Calculated properties

Compound; Symmetry; Case; Method; Remark; Result
the aqueous cleavage of the Si-N bond of SiF3-NHSi(CH3)3 (a cluster model of SiCN) by HF2⁻; -; 3 further explicit waters, etchant at 1 mol/L, associative path; ωB97M-V/SMD//B3LYP-D4; this method missed its lab check; "electronic energy change on forming the reactant complex from the isolated reactants -29.3 kJ mol⁻¹; ΔE_elec of TS1 (Si–F formation, H transfer) vs. separated reactants -34.9 kJ mol⁻¹; electronic energy of INT1 (adduct) relative to the isolated reactants -82.5 kJ mol⁻¹; electronic energy ΔE of the second TS (transfer of 2 H) measured from the separated reactants -55.6 kJ mol⁻¹; electronic energy of the second intermediate (adduct) relative to the isolated reactants -87.4 kJ mol⁻¹; E_elec of the Si–O bond-forming transition state TS3 relative to the sum of the isolated reactant energies -85.9 kJ mol⁻¹"
Ru-for-Co substitution at the coincidence-site-lattice interface of CoSi₂(111) (Si-terminated) and TaN(0001) (WC-type, N-terminated); -; one solute atom per 0.86 nm², matched at 7:12 surface cells, rotated by 10.9°, TaN strained by -2.2% and -2.2%; PBEsol; "not checked against measurements; an idealized interface, with no sites tried inside the TaN; a lower structure may exist; the clean interface may be only metastable"; energy change on moving the solute from a substitutional site in bulk CoSi₂ to the most stable segregation site -1.08 eV
Al₃Ta growth by thermal ALD on the aluminum-terminated (110) surface of Al₃Ta with Ta((CH₃)₃CN)(N(CH₃)₂)3 as the first precursor and Al(C₂H₅)₃ as the second; -; doses: 10 Pa for 2 s then 100 Pa for 10 s, with 5 s purges; a mean-field microkinetic model on r²SCAN+rVV10//rev-vdW-DF2 (worse than guessing on published processes); "this model missed its lab check; growth from the precursor alone may be false; the model has no sink for the precursor's carbon, so any that stays limits growth; saturation is unsure, as dense layers rebuild the surface; the cycles deposit an excess of the co-reactant's metal, with solid AlN favoured; the co-reactant alone keeps depositing its own metal; not yet steady"; "net Al growth per cycle at 300 °C 1.8 atoms/nm²; net Ta growth per cycle at 300 °C 0.019 atoms/nm²"
amorphous InGaO_x (In/Ga = 1/5); -; "Ga atom (bonded to 4 O; 3.44 Å from the defect) at interstitial H (charge -1; as a hydroxyl; nearest metals Ga at 2.6 Å, In at 2.7 Å, Ga at 2.8 Å, Ga at 3.1 Å and Ga at 3.2 Å)"; HSE06 on r²SCAN geometries; "such values missed their lab check; a learned potential made the glass; metals trap two of the electrons, and in HSE06 such forms are almost never as stable as charge +1; includes a lasting rearrangement of the glass; the sign means little, as η is near 1"; C_Q(⁷¹Ga) -12.5 MHz
amorphous InGaZnO4 with 6.9 OH per nm²; -; "band of the W-O stretch of O bonded to Ga and W (mixed with the Ga-O stretch of O bonded to Ga and W; one mode per cell) at the reacting site after the step O-WF5* + H2O → O-WF4(OH)* + HF (earlier: WF6 binds at O-H and loses F as HF), 1.2 nm² cell"; PBEsol; "not checked against measurements; one small patch, and a learned potential made the glass; the product may have lower forms; rough, from few k-points"; sum of the two in-plane components of the infrared intensity per cell 380 km/mol
4H-carborundum; -; S–C defect pair (S_C–Cᵢ), on the hexagonal site of C, net spin 0 μB at charge 0 and 1 μB at charge -1; HSE06; "it has rearranged away from the named sites; from an extrapolated curve; such barriers missed their lab check, and real ones can be far lower"; Marcus barrier height for electron trapping at the defect with charge 0 0.07 eV
the reaction MoF5* → MoF4* + F* on Si-terminated Mo3Si(110) precovered with 5.9 CH3 per nm²; -; 1.35 nm² cell; RPBE//rev-vdW-DF2; "the layer rearranges into a higher form than its reference, and a lower one may exist; the surface itself rearranges; further bonds break past the saddle; the reactant is unbound in this method, so this means little"; reaction barrier measured from the adsorbed reactant 0.42 eV
m-hafnium dioxide; -; S–H defect pair (S_O–Hᵢ), charge 0, spin 1/2, on the O site with 3 Hf at a mean 2.08 Å, about C1 symmetry, nucleus: Hf with 1 H at 1.98 Å, 6 O at 2.05 to 2.39 Å and 1 S at 2.39 Å, 1.98 Å from the atom with the most spin; HSE06; this charge is never the stable one; "spin density integrated over the atom's Voronoi cell 0.106 electrons; p-projected spin magnetization within the atom's PAW sphere 0.004 electrons; d-projected spin magnetization within the atom's PAW sphere 0.115 electrons"
2H-aluminium nitride; -; Ga–vacancy defect pair (Ga_Al–V_Al), net spin 2 μB at charge +1 and 3 μB at charge 0; HSE06; "may be a broken-symmetry spin state; such values missed their lab check"; "Franck–Condon shift d_FC in charge state +1, from the geometry of charge state 0 0.45 eV; Huang–Rhys factor on the q = +1 potential energy surface, starting from the q = 0 structure 6.8; effective vibrational quantum ħΩ at charge +1 along the generalized coordinate Q between charge states +1 and 0 49 meV; Franck–Condon shift d_FC in charge state 0, from the geometry of charge state +1 0.44 eV; Huang–Rhys factor on the q = 0 potential energy surface, starting from the q = +1 structure 6.8; effective vibrational quantum ħΩ at charge 0 along the generalized coordinate Q between charge states +1 and 0 49 meV"
α-cristobalite SiO2(101) with 4.9 single silanols per nm²; -; "Cl atom (bonded to W; one of 3 alike) of intact adsorbed WCl5, coverage 0.61 per nm²"; r²SCAN on r²SCAN+rVV10 geometries; -; Bader effective charge of chlorine in the ground state -0.47 e
monoclinic zirconium oxide; -; Mn replacing Zr, net spin 4 μB at charge -1 and 5 μB at charge -2; HISS; such values missed their lab check; "Franck–Condon shift d_FC in charge state -1, from the geometry of charge state -2 1.59 eV; Huang–Rhys factor on the q = -1 potential energy surface, starting from the q = -2 structure 33; effective vibrational quantum ħΩ at charge -1 along the generalized coordinate Q between charge states -1 and -2 44 meV; Franck–Condon shift d_FC in charge state -2, from the geometry of charge state -1 1.79 eV; Huang–Rhys factor on the q = -2 potential energy surface, starting from the q = -1 structure 45; effective vibrational quantum ħΩ at charge -2 along the generalized coordinate Q between charge states -1 and -2 36 meV"
third transition state in the aqueous cleavage of the Si-Si bond of Si(OH)3-Si(OH)3 (a cluster model of silicon) by HF2⁻; -; "3 further explicit waters, etchant at 1 mol/L, associative path; at this point: H transfer"; B3LYP-D4/C-PCM; -; "r(Si–Si_leaving) 3.896 Å; magnitude of the imaginary frequency ν‡ 971 cm-1"
amorphous In-Ga-Zn oxide (In:Ga:Zn = 5:1:3); -; "In atom (neighbours O at 2.05, 2.11, 2.15 and 2.18 Å; H at 1.77 Å; nearest metal Zn at 3.18 Å; 1.77 Å from the defect) at interstitial H (charge -1; as H on metal; nearest metals In at 1.8 Å, In at 2.0 Å, Zn at 2.5 Å, Zn at 2.7 Å and In at 2.9 Å)"; r²SCAN; "not checked against measurements; a learned potential made the glass; usually not the lowest form at this charge; without the cell's charged background, about 0.2 eV higher per unit of positive charge; with the core hole its sign may differ"; "In 1s XPS binding energy shift (initial-state approximation) referenced to the mean of all In sites in the defect-free film -0.34 eV; In 1s binding energy shift without final-state effects, relative to the same atom in the absence of the defect -0.31 eV"
rutile titania; -; Tc replacing Ti, net spin 2 μB at charge +1 and 3 μB at charge 0; DD-r²SCAN + one-dimensional multiphonon theory with HSE06 coupling; "depends on the cell's size; the host also self-traps holes; from an extrapolated curve; depends on where the coupling is taken; such values missed their lab check badly, and real capture can be far faster"; hole-capture cross section of the 0 charge state at room temperature, direct multiphonon process 1.4e-19 cm²
reaction IrCp(CO)2* + O* → Ir(CO)2* + cyclo[CH(O)CHCHCHCH]* on Ir(111) precovered with 7.4 O per nm²; -; 1.61 nm² cell; harmonic transition-state theory on r²SCAN+rVV10//rev-vdW-DF2; "the same calculation in rev-vdW-DF2 missed its lab check on clean surfaces' barriers; the barrier may be far too high, as the path may not begin at the reactant's lowest pose; the barrier may be too low, as DFT didn't follow the whole path; a lower path may have been missed; DFT didn't follow the whole path; may be too fast, as any rise to the separated fragments isn't counted"; "common logarithm of the rate constant of the forward reaction in s⁻¹ per site, at 200 °C and unit coverages -16.2; common logarithm of the rate constant of the forward reaction in s⁻¹ per site, at 300 °C and unit coverages -11.1; common logarithm of the rate constant of the forward reaction in s⁻¹ per site, at 400 °C and unit coverages -7.5"
ordered Hf₀.₅Zr₀.₅O₂; Pc, monoclinic; C–Sc defect pair (C_O–Sc_Hf), polar orthorhombic phase, Hf and Zr in alternate (001) planes, charge +2, spin 1/2, on the O site with 1 Hf and 2 Zr at a mean 2.11 Å, about C1 symmetry, nucleus: C with 2 O at 1.36 to 1.41 Å, 1 Zr at 2.22 Å, 1 Sc at 2.26 Å and 1 Hf at 2.66 Å, part of the defect and with the most spin; r²SCAN on HSE06 geometries; in a test radical the isotropic part was over 25% off the all-electron value; "isotropic ¹³C hyperfine coupling constant 116 MHz; axial component b of the carbon-13 hyperfine tensor (A∥ = a + 2b) 62.8 MHz"
rutile stannic oxide; -; Ta–Zn defect pair (Ta_Sn–Zn_Sn), charge 0, spin 1/2, about Cs symmetry, nucleus: Sn with 6 O at 2.00 to 2.17 Å, 2.17 Å from the atom with the most spin; HSE06; -; "spin density integrated over the atom's Voronoi cell -0.006 electrons; s-orbital spin population in the atom's PAW sphere -0.003 electrons; p-projected spin magnetization within the atom's PAW sphere -0.007 electrons; d-projected spin magnetization within the atom's PAW sphere -0.003 electrons; f-electron spin density integrated over the atomic PAW sphere 0.001 electrons"
water-phase oxidation of Ge-H in the germanium model cluster GeH₂(GeH₃)-H by H₂O₂ with HCl; -; 3 further explicit waters, etchant at 1 mol/L, its parts already together, one-step oxidation; PBE0-D3(BJ)/SMD//B3LYP-D4; this method missed its lab check; "G_rel of the reactant complex (RC) at 25 °C, with the infinitely separated reactants set to zero 21.7 kJ mol⁻¹; ΔG_TS vs. isolated reactants (Ge–O + H–O formation, Ge–H + O–O scission, T = 25 °C) 106.3 kJ mol⁻¹; ΔG(separated reactants → product complex) at 25 °C -356.0 kJ mol⁻¹"
hydroxylated α-Al2O3(0001), with 15.3 bridging OH per nm²; -; "O atom (in C5CrO5; bonded to C; 5.4 Å above the adsorbate-free surface's top heavy atom) of the adsorbed product of the step Cr(CO)6 → Cr(CO)5* + CO, coverage 0.73 per nm²"; HSE06 ΔSCF on r²SCAN+rVV10 geometries; "not checked against measurements; the product may have lower forms"; chemical shift ΔE_b of the oxygen 1s binding energy relative to oxygen bonded to carbon in Cr(CO)₆ vapour -2.54 eV
CH₃NC(CH₃)NCH₂(ads) → CH₃NC(CH₂)NCH₂(ads) + H(ads) on Al/Cu-terminated η2-CuAl(001) in the b < c < a axis setting; -; -; harmonic transition-state theory on rev-vdW-DF2; this method missed its lab check on barriers; "log10 of the rate constant of the forward reaction in s⁻¹ at 200 °C -1.5; log10 of the rate constant of the forward reaction in s⁻¹ at 300 °C 0.9; log10 of the rate constant of the forward reaction in s⁻¹ at 400 °C 2.7; log10 of the reverse rate constant in s⁻¹ at 300 °C, per site at unit coverages 7.1; log10 of the reactive sticking coefficient at 300 °C 0.0"
diffusion of the interstitial O along the coincidence interface of tetragonal MoSi2(110) with TiN(001); -; matched at 6:12 surface cells, rotated by 1.7°, TiN strained by 2.7% and -3.8%; r²SCAN; "this method missed its lab check; an idealized interface"; "barrier height for diffusive migration along [1̄11] 0.89 eV; in-plane diffusion barrier ⊥ [1̄11] 0.89 eV; migration barrier along the easiest direction, referenced to bulk 0.03 eV; migration barrier in the easiest direction minus the bulk's, plus the segregation energy -3.47 eV"
the reaction AlI3* → AlI2* + I* on Al-terminated γ-TiAl(110) precovered with 8.8 Cl per nm²; -; 1.37 nm² cell; r²SCAN+rVV10//rev-vdW-DF2; "the same calculation in rev-vdW-DF2 missed its lab check on clean surfaces' barriers; the layer has a lower arrangement that the search missed; the surface itself rearranges; the layer rearranges into a higher form than its reference, and a lower one may exist; the search may have missed a lower arrangement of the layer; may include a further rebuilding of the surface; the layer is metastable; any barrier to entering the layer is left out; the slab's lower magnetic state isn't used"; apparent activation energy relative to the gas-phase reactant -0.87 eV
Zr at the coincidence interface of Mo(110) with Ta-terminated WC-type TaN(0001); -; one solute atom per 1.05 nm², matched at 15:14 surface cells, rotated by 0.4°, TaN strained by 1.4% and -0.7%; RPBE; "not checked against measurements; an idealized interface, with no sites tried inside the TaN"; segregation energy at the most stable site, relative to a substitutional site in bulk Mo (negative = favorable segregation) 0.08 eV
adsorbed F on F-precovered (5.1 nm⁻²) Si-terminated IrSi(011) (cell axes ordered b < a < c); -; 1.57 nm² cell; RPBE//rev-vdW-DF2; "the same calculation in rev-vdW-DF2 missed its lab check on clean surfaces; the surface itself rearranges; the layer rearranges into a higher form than its reference, and a lower one may exist; an adsorbed state may be short-lived"; "adsorbate binding energy (negative = attractive) -3.57 eV; adsorption energy penalty vs. the clean surface (positive = weaker binding) 1.53 eV"